| crystal | symmetry | case | theory | result |
|---|---|---|---|---|
| Ca2Cu4Te3Se | Cm, No. 8 | pressure: 1.5 GPa | DD-r2SCANH | calculated band gap 1.73 eV |
| Rh2ZnAl | P4/mmm, No. 123 | - | DFT-r2SCAN | energy of formation -0.86 eV/atom |